Calculated properties

formula, symmetry, case, theory, remark, result
In3AlAs4, P-43m, "interstitial Ag, an ordered alloy", r²SCAN+rVV10, -, Bader charge on Ag for defect charge state q = +1 0.08 e
single tantalum adatom on the bare NiSi(010) surface indexed in the Pnma setting with b as the smallest lattice parameter, -, -, r²SCAN+rVV10, "a lower site may have been missed; probably depends on the cell's size; the thin slab distorts; the surface is metastable, as it has a lower form", "minimum adatom–Ni distance at the TS of the lowest-barrier hop 2.36 angstrom; adatom height at the transition state of the easiest hop, relative to the clean surface's outermost atom 0.31 angstrom; Bader charge at the saddle point of the lowest-barrier hop 1.04 e; absolute value of the Hirshfeld-projected spin moment on the adatom, easiest-hop TS 0.00 μB"
reaction CH₃OH* → CH₂OH* + H* on Ru(0001) precovered with 1.3 hfac per nm², -, "1.59 nm² cell, hfac: hexafluoroacetylacetonate", rev-vdW-DF2, this method missed its lab check on clean surfaces' barriers, "forward activation barrier from the adsorbed reactant 0.75 eV; Ea of the reverse step, with the products adsorbed apart as the reference 0.92 eV"
amorphous gallium-zinc oxide (1:2 Ga:Zn), -, "Zn atom (bonded to 5 O; 3.71 Å from the defect) at an O vacancy with one H 3.8 Å away (charge -1; as H on metal; the missing O was bonded to 2 Ga and 1 Zn; the metals nearest to the vacant site are Zn at 1.7 Å, Ga at 1.8 Å, Zn at 2.1 Å, Zn at 2.4 Å and Zn at 2.8 Å)", r2SCAN, "not checked against measurements; a learned potential made the glass; metals trap two of the electrons, and in HSE06 such forms are almost never as stable as charge +1; without the cell's charged background, about 0.2 eV higher per unit of positive charge; with the core hole its sign may differ", initial-state Zn 1s core-level binding energy shift relative to the Zn average in the defect-free film 0.56 eV; initial-state ΔBE(Zn 1s) vs. the same atom without the defect 0.24 eV
"aqueous reaction Hf(OH)₃-OSi(OH)₃ + H₃PO₄ (Hf–O cleavage, Hf silicate cluster model)", -, "3 extra explicit H2O, [etchant] = 1 M, incoming ligand coordinates to the metal first", ωB97M-V/SMD//B3LYP-D4, "this method missed its lab check; includes the metal's uptake of water; the metal may hold too few waters; forms with a further bridge, which can be much lower, were left out", activation free energy from the separated reactants to the first transition state (Hf–O bond formation) at 25 °C -30.5 kJ mol⁻¹; Gibbs energy ΔG of the post-reactive complex relative to the reactants at infinite separation (25 °C) -68.7 kJ mol⁻¹
otherwise H-terminated Si(001)-(2×1), -, "reaction Sb(CH3)3(g) → Sb(CH3)2* + CH3* (dissociative adsorption) at the two atoms of one dimer (bare Si and bare Si), calculated in a cell of 2.36 square nanometers", HSE06-D3(BJ)//r²SCAN+rVV10, "its k-points omit Γ, so the gap may be too wide", "calculated initial band gap Eg of the thin slab with its surface states 1.56 eV; top of the slab's occupied states referenced to vacuum before the step -5.34 eV; pre-reaction slab LUMO (vs. vacuum) -3.78 eV; calculated E_gap (thin slab, incl. surface states, TS) 1.79 eV; calculated final-state thin-slab band gap (products adsorbed, surface states included) 2.40 eV"
alpha-Al₂O₃, "R3̄c, #167", "complex of a germanium-on-aluminum substitution and a germanium-on-aluminum substitution (Ge_{Al}–Ge_{Al}), charge +1, spin 1/2, about C3 symmetry, nucleus: Ge with 3 O at 1.89 Å, part of the defect and with the most spin", PBEsol on HSE06 geometries, this charge is never the stable one; the isotropic part lacks core polarization, isotropic component of the germanium-73 hyperfine tensor -1415 MHz; ⁷³Ge anisotropic hf coupling A_aniso (A∥ = A_iso + 2A_aniso) -2.89 MHz
a Si dangling bond (backed by three Si) near the interface of HfSiO4 on Si(001), -, "0.6 Å into the Si from interface 1, the upper (001) face of Si against HfSiO4, total charge +1, reaction: Si-H + H in a bond of the channel → bare Si + H2", r2SCAN, one path at one site in one model; the H2 is bound to the site; the reactants have a lower arrangement; the same calculation in HSE06 missed its lab check, "initial-state energy relative to the isolated neutral dangling bond, gas-phase H₂ and a hole at the Si valence-band maximum -0.16 eV"
"TS2 (ZrF₃-OZr(OH)₃ + H₃PO₄, Zr–O cleavage, ZrO₂ cluster model, aq.)", -, "3 further explicit waters, etchant at 1 mol/L, a path on which the metal first binds the new group; at this point: H transfer", ωB97M-V/SMD//B3LYP-D4, -, WBI(Zr–O_leaving) 0.50; central Zr atomic charge (IAO) 1.87 e; IAO atomic charge on the departing O atom -0.84 e
F-43m InP host with titanium incorporated at 3.12% of the indium lattice positions (6.1×10²⁰ cm⁻³), -, "periodic array of neutral dopants, at the undoped r2SCAN+rVV10 lattice, a competing form, site symmetry -43m", r2SCAN, not checked against measurements, ΔE relative to the most stable form with -42m site symmetry 0.10 eV; average first-shell distance around titanium 2.450 angstrom; Ti displacement from the substitutional site 0.00 angstrom; total magnetization per dopant atom 1 μB
"amorphous HfO₂ with 2 Cl substituted for each O at 7.5 per nm², from the bare surface", -, "recoil ejection of HfCl3 from the surface, HfCl₃ launched outward along the surface normal with 4.456 eV, all its atoms at one velocity, 3 Hf-Cl surface bonds, Hf 1.39 Å below the highest atom, 1.19 nm² cell at 0 K, single run, the outgoing fragment being the kicked atoms with any ligands still hanging on, minus any that broke away", r²SCAN molecular dynamics, a learned potential made the glass, out-of-plane kinetic energy of the departing fragment at 32.04 fs 4.04 eV; out-of-plane kinetic energy of the departing fragment at 62.04 fs 3.45 eV; out-of-plane kinetic energy of the departing fragment at 95.04 fs 2.95 eV; out-of-plane kinetic energy of the departing fragment at 134.04 fs 2.43 eV; out-of-plane kinetic energy of the departing fragment at 173.04 fs 2.06 eV; out-of-plane kinetic energy of the departing fragment at 218.04 fs 1.68 eV
the gas-phase protolysis NbF5 + CH3SH → Nb(CH3S)F4 + HF, -, -, ωB97X-D3(BJ), -, "entropy of the singlet transition state relative to the separated reactants at 298 K and 1 bar -161.2 J/(mol K); ΔZPE‡ (singlet, relative to separated reactants) -1.1 kJ mol⁻¹"